{"formula": "the gas-phase dissociative electron attachment e⁻ + CF3CF2CHF2 → n-C3F7⁻ + H", "case": "parent molecule: 1,1,1,2,2,3,3-heptafluoropropane", "xc": "PBE0-D3(BJ)//ωB97X-D3(BJ)", "remark": "not checked against measurements", "thermochemical threshold energy at 0 K [eV]": 2.41}
{"formula": "single C-for-Ir substitution 0.8 Å under the terminating Si plane of IrSi(011)", "case": "shortest axis b, longest axis c, carbon relaxes out of the lattice site", "xc": "RPBE on rescaled rev-vdW-DF2 geometries", "remark": "the same calculation in rev-vdW-DF2 missed its lab check on pure metals; reference state: a whole plane shifted sideways, so it may depend on the slab's size", "segregation energy (from the like site 3.5 Å deep, negative if this site is favored) [eV]": -0.17}
{"formula": "gaseous MnI", "case": "name: manganese monoiodide", "xc": "ωB97M-V//ωB97X-D3(BJ)", "Mn 4s share of the extra electron's orbital in the relaxed anion [%]": 77, "I 5p share of the extra electron's orbital in the relaxed anion [%]": 10, "Mn 3d share of the extra electron's orbital in the relaxed anion [%]": 6, "share of the extra electron's orbital in the relaxed anion that lies outside the free atoms' occupied shells [%]": 6, "root-mean-square radius of the extra electron's orbital in the relaxed anion [Å]": 2.3}
{"formula": "diffusion of the Si vacancy along the coincidence interface of tetragonal MoSi2(110) with N-terminated WC-type TaN(0001)", "case": "lattices matched 4:9 by surface cells, in-plane rotation 0.1°, TaN lattice strained to fit by 2.8% and 2.5%", "xc": "DFT (PBEsol)", "remark": "the same calculation in r2SCAN missed its lab check; an idealized interface", "migration barrier (along [-111]) [eV]": 1.50, "migration barrier (in the plane, perpendicular to [-111]) [eV]": 1.50, "migration barrier in the easiest direction minus the bulk's [eV]": 0.92, "migration barrier in the easiest direction minus the bulk's, plus the segregation energy [eV]": -0.80}
{"formula": "the gas-phase reaction Hf(NEt2)(OMe)3 → HfH(OMe)3 + EtN=CHMe", "xc": "CCSD(T)//PBE0-D3(BJ)", "remark": "not checked against measurements; the saddle lies below the separated products", "activation enthalpy at 298 K (one step) [kJ/mol]": 164.4}
{"formula": "Al(N(CH₃)₂)3Cl adsorbed on the Al-terminated Al₃Ta(110) surface", "xc": "rev-vdW-DF2", "shortest bond from adsorbate Al to surface Al [Å]": 3.06, "shortest bond from adsorbate N to surface Al [Å]": 2.04, "longest Al-N bond length within the adsorbate [Å]": 2.05, "longest C-N bond length within the adsorbate [Å]": 1.50, "Al-Cl bond length within the adsorbate [Å]": 2.21}
{"formula": "75% Zr-substituted monoclinic HfO₂, P21/c, with dopant layers occupying successive neighbouring cation planes perpendicular to c of the polar phase", "case": "fully relaxed Zr₂₄Hf₈O₆₄ supercell", "xc": "r²SCAN+rVV10", "remark": "not checked against measurements", "Hill bulk modulus [GPa]": 175, "Hill shear modulus [GPa]": 96}
{"formula": "an Al dangling bond (backed by three N) near the interface of Si3N4 on the polar faces of Al0.25Ga0.75N", "case": "0.7 Å into the Al0.25Ga0.75N from interface 1, the metal face, (0001), of Al0.25Ga0.75N against Si3N4, total charge 0, reaction: Al-H + H′2 → Al-H′ + HH′", "xc": "RPBE", "remark": "one path at one site in one model; more than one step, with one saddle converged; not checked against measurements", "energy of the transition state relative to the neutral passivated site alone and H2 in the gas [eV]": 2.13}
{"formula": "CH₃CHCH* ⟶ CH₂CHCH* + H* at the Si-terminated (011) facet of RhSi (MnP structure type, lattice constants b < a < c)", "xc": "rev-vdW-DF2", "C-H distance in the transition state (breaking bond) [Å]": 1.69, "magnitude of the transition state's imaginary frequency (rigid slab) [cm-1]": 557, "net Bader charge on the adsorbate in the transition state [e]": -1.10, "zero-point correction to the forward barrier [eV]": -0.15}
{"formula": "AlCl₃* + CuI* → AlCl₃I* + Cu* on θ-CuAl₂(001) (Al termination)", "xc": "RPBE//rev-vdW-DF2", "activation barrier from the separately adsorbed reactants [eV]": 0.97}
{"formula": "monoclinic HfO₂", "sg": "P2₁/c, No. 14", "case": "(V_O–V_O) defect complex, charge -1, spin 1/2, on the O site with 4 Hf at a mean 2.20 Å and the O site with 4 Hf at a mean 2.20 Å, about Ci symmetry, nucleus: Hf with 6 O at 2.05 to 2.26 Å, 3.42 Å from the atom with the most spin, mean of 2 alike", "xc": "HSE06 hybrid DFT", "remark": "hardly checked against measurements for such a metal; the orbital term is left out, and may be large; the isotropic part lacks core polarization", "principal ¹⁷⁷Hf hyperfine value (smallest in size) [MHz]": 2.63, "principal ¹⁷⁷Hf hyperfine value (middle in size) [MHz]": 3.15, "principal ¹⁷⁷Hf hyperfine value (largest in size) [MHz]": 6.70}
{"formula": "amorphous oxide with a metal composition of In:Ga:Zn = 2:1:1", "case": "O atom (neighbours In at 2.09 Å (which has 5 O), In at 2.11 Å (5 O), In at 2.19 Å (6 O); H at 2.28 Å; 2.28 Å from the defect) at an O vacancy holding two H (charge 0; as two H on metals; the missing O was bonded to 1 In, 1 Ga and 1 Zn; nearest metals Zn at 1.5 Å, Ga at 2.0 Å, In at 2.2 Å, Ga at 2.8 Å and Zn at 3.7 Å)", "xc": "LAK ΔSCF on r²SCAN geometries", "remark": "not checked against measurements; a learned potential made the glass", "core-level O 1s binding-energy shift (relative to its element's mean in the defect-free film) [eV]": -0.54}
{"formula": "silicon (100) surface, initially bare with p(2×2) buckled dimers, with 5.1 × 10¹⁴ Br atoms/cm² adsorbed", "case": "cell area 1.18 nm²", "xc": "r²SCAN+rVV10", "mean Bader charge before the modification (surface Si bonded to 1 Br of the added atoms) [e]": -0.02, "mean Bader charge after the modification (surface Si bonded to 1 Br of the added atoms) [e]": 0.63, "mean length of the intact back bonds to Si before the modification (surface Si bonded to 1 Br of the added atoms) [Å]": 2.352, "mean length of the intact back bonds to Si after the modification (surface Si bonded to 1 Br of the added atoms) [Å]": 2.376}
{"formula": "reaction Mo(EtCp)* → Mo(cyclo[C(CHCH3)CHCHCHCH])* + H* on Mo(110)", "xc": "rev-vdW-DF2", "remark": "this method missed its lab check", "activation barrier from the adsorbed reactant [eV]": 0.27}
{"formula": "gas-phase reaction SiH3(NSi2H6) + H2O → SiH2(NSi2H6)(OH) + H2", "case": "NSi2H6: disilylamido", "xc": "ωB97M(2)//PBE0-D3(BJ)", "reaction enthalpy at 298 K [kJ/mol]": -94.3}
{"formula": "the gas-phase dissociative ionization e⁻ + GaBrI → GaBr⁺ + I + 2 e⁻", "xc": "r²SCAN-D4//ωB97X-D3(BJ)", "remark": "not checked against measurements", "thermochemical threshold energy at 0 K [eV]": 10.72}
{"formula": "bare C54-phase TiSi₂(001)", "case": "F atom (bonded to Ti of the surface; one of 3 alike) of reacted ClF3 (split into Cl (on Ti) and 3 × F (on Ti)), surface coverage 0.64 nm⁻²", "xc": "r²SCAN ΔSCF on r²SCAN+rVV10 geometries", "remark": "not checked against measurements; the thin slab distorts; the surface is metastable, as it has a lower form; other products may be lower", "core-level F 1s binding-energy shift (relative to F bonded to Cl in gaseous ClF3, the mean over its unlike such atoms, after adding the adsorbate-free surface's work function) [eV]": -5.71, "initial-state part of the F 1s shift (relative to F bonded to Cl in gaseous ClF3, the mean over its unlike such atoms, after adding the adsorbate-free surface's work function) [eV]": -2.87, "final-state (screening) part of the F 1s shift (relative to F bonded to Cl in gaseous ClF3, the mean over its unlike such atoms, after adding the adsorbate-free surface's work function) [eV]": -2.84}
{"formula": "gas-phase reaction e + RuOF₄ → RuOF₃ + F⁺ + 2e", "xc": "ωB97M-V//ωB97X-D3(BJ)", "remark": "not checked against measurements", "thermochemical threshold energy at 0 K [eV]": 20.19}
{"formula": "bare Cu(111) versus 4H-SiC(0001), with one H on each top Si atom", "case": "initial uptake of HfCl4 with no inhibitor, gas-phase precursor at a pressure of 10 Pa", "xc": "transition-state theory on r²SCAN+rVV10 (no better than guessing on published processes)", "remark": "this method missed its lab check on sticking probabilities; first steps on ideal surfaces, not a film's selectivity; the limits are for a further step that takes 1 s or no time; this approach missed its lab check on selectivity", "lower limit of log10 of the uptake rate on Cu(111) over that on H-terminated SiC (150 °C)": 17.6, "lower limit of log10 of the uptake rate on Cu(111) over that on H-terminated SiC (250 °C)": 12.0, "lower limit of log10 of the uptake rate on Cu(111) over that on H-terminated SiC (350 °C)": 8.2, "upper limit of log10 of the uptake rate on Cu(111) over that on H-terminated SiC (150 °C)": 35.2, "upper limit of log10 of the uptake rate on Cu(111) over that on H-terminated SiC (250 °C)": 29.3, "upper limit of log10 of the uptake rate on Cu(111) over that on H-terminated SiC (350 °C)": 25.3}
{"formula": "dissociative electron capture by gaseous C₂H to give C2 + H⁻", "case": "parent molecule: ethynyl radical", "xc": "r²SCAN-D4//ωB97X-D3(BJ)", "remark": "not checked against measurements", "thermochemical threshold energy at 0 K [eV]": 4.24}
{"formula": "gaseous TaO(NH2)", "case": "name: amidooxotantalum", "xc": "CCSD(T)//ωB97X-D3(BJ)", "remark": "not checked against measurements", "vertical ionization energy [eV]": 7.33, "adiabatic ionization energy [eV]": 7.28, "vertical electron affinity [eV]": 0.82, "adiabatic electron affinity [eV]": 1.00, "anion vertical detachment energy [eV]": 1.30}
{"formula": "GaSb", "sg": "F4̄3m, No. 216", "case": "perfect dislocation of pure screw character, Burgers vector 1/2⟨110⟩, line along ⟨110⟩, core structure: shuffle set, in the middle of a six-membered ring, dipole array with cores 21 Å apart", "xc": "HSE06 on r²SCAN geometries", "remark": "this method missed its lab check", "highest filled level above the bulk valence band (with a bulk gap of 0.78 eV) [eV]": 0.15, "lowest empty level above the bulk valence band (with a bulk gap of 0.78 eV) [eV]": 0.54}
{"formula": "amorphous oxide with a metal composition of In:Ga:Zn = 4:2:3", "case": "In atom (bonded to 6 O at 2.09 to 2.47 Å), pristine, quenched model 3", "xc": "LAK on r²SCAN geometries", "remark": "such values missed their lab check, which had only other elements; a learned potential made the glass", "quadrupole coupling C_Q of ¹¹⁵In [MHz]": -230}
{"formula": "nitrided SiO₂ film on the Si(110) substrate", "case": "O atom (bonded to 2 Si at 1.62 to 1.63 Å with an angle of 133°; 1.6 Å from the defect's centre; 5.6 Å into the amorphous SiO2 from the interface) at a Si dangling bond (backed by three O) (charge 0; spin moment 1 μB; 6.1 Å into the amorphous SiO2 from the interface) in a stack", "xc": "HSE06 hybrid DFT", "remark": "one small model of the interface", "intrinsic-atomic-orbital (IAO) charge of O (ground state) [e]": -0.91}